When the reaction Ni(acac)2(g) → Ni(s) + 3 C2H4(g) + 4 CO(g) + H2(g) (acac: acetylacetonate) is calculated with CCSD(T) with measured sublimation enthalpies, the reaction enthalpy at 298 K is 4.68 eV.